## CuO4ScSi (space group I212121), at 3 GPa
r2SCAN results
computed band gap: 1.62 eV